Calculated properties

At the LDA level, cubic LaCoZn3 (#221) shows a magnetic moment per atom of 0.0 μ_B/atom.